Computed values

Within derived from HSE06, and from the study of self-trapping (r2SCAN, with the carrier's self-interaction removed), with any spin-orbit correction, the strontium copper oxide Sr₄Cu₂O₇ in Cmmm is found to have a calculated band gap, with any spin-orbit shift, less the depth of the self-trapped electron's level of 1.29 eV. Within DFT-r2SCAN, intermetallic NaPtCu in Imma is found to have a density of 9.60 g/cm³, an energy above competing phases of -20 meV/atom, a cohesive energy of 3.81 eV/atom and a states at Fermi level of 0.37 per eV per atom.